According to ωB97M-V/SMD//B3LYP-D4, the hydrolysis of the Ge-H bond of Ge(GeH3)3-H (a cluster model of germanium) by water assisted by NH3 in aqueous solution (3 further explicit waters, etchant at 1 mol/L, direct path with no adduct) (remark: this method missed its lab check) has an Eel(reactant complex) − Eel(separated reactants) of -33.2 kJ mol⁻¹, an electronic energy of the transition state relative to the separated reactants (Ge-O forms, Ge-H breaks and H transfer) of 104.7 kJ/mol and an electronic energy of the post-reaction complex with respect to the separated reactants of -4.5 kJ mol⁻¹.

At the ωB97M-V/SMD//B3LYP-D4 level, the aqueous cleavage of the Ge-Ge bond of GeH(GeH3)(OH)-GeH3 (a cluster model of germanium) by water (helped by NH3) (3 further explicit waters, etchant at 1 mol/L, associative path) (remark: this method missed its lab check) shows an Eel(reactant complex) − Eel(separated reactants) of -38.2 kJ mol⁻¹, a relative electronic energy of TS1 (Ge–O formation and H transfer, separated reactants set to zero) of 1.5 kJ mol⁻¹, an electronic energy ΔE of the first intermediate (an adduct) with the separated reactants as zero of -4.5 kJ mol⁻¹, an electronic energy of the second transition state (Ge–Ge bond breaking) with respect to the isolated reactants of 39.4 kJ mol⁻¹, a relative electronic energy of the second intermediate (bond cleaved, new group at the center, separated reactants set to zero) of 18.8 kJ mol⁻¹ and a TS3 electronic energy (H transfer, vs. free reactants) of 62.8 kJ mol⁻¹.

According to ωB97M-V/SMD//B3LYP-D4, the aqueous cleavage of the Si-Si bond of Si(OH)-Si at a corner of a ten-atom cage cut from silicon and capped with H, as on a (111) face (a cluster model of silicon) by water (helped by H3PO4) (3 further explicit waters, etchant at 1 mol/L, associative path) (remark: this method missed its lab check) has an Eel(reactant complex) − Eel(separated reactants) of -52.1 kJ mol⁻¹, a relative electronic energy of TS1 (Si–O formation and H transfer, separated reactants set to zero) of 40.7 kJ mol⁻¹, an electronic energy ΔE of the first intermediate (an adduct) with the separated reactants as zero of 43.3 kJ mol⁻¹, a relative electronic energy of the second intermediate (bond cleaved, new group at the center, separated reactants set to zero) of 57.1 kJ mol⁻¹, an electronic energy of the third transition state (2 hydrogen transfers) with respect to the isolated reactants of 60.1 kJ mol⁻¹ and an electronic energy of the post-reaction complex with respect to the separated reactants of -109.2 kJ mol⁻¹.

According to ωB97M-V/SMD//B3LYP-D4, germanium Ge-Ge bond oxidation (aqueous, oxidizer H2O2, cluster model GeH2(GeH3)-GeH3) (2 further explicit waters, etchant at 1 mol/L, one-step oxidation) (remark: this method missed its lab check) has an Eel(reactant complex) − Eel(separated reactants) of -24.7 kJ mol⁻¹, an electronic energy of the transition state relative to the separated reactants (2 Ge-O bonds form, Ge-Ge breaks and O-O breaks) of 124.8 kJ/mol and an electronic energy of the post-reaction complex with respect to the separated reactants of -381.8 kJ mol⁻¹.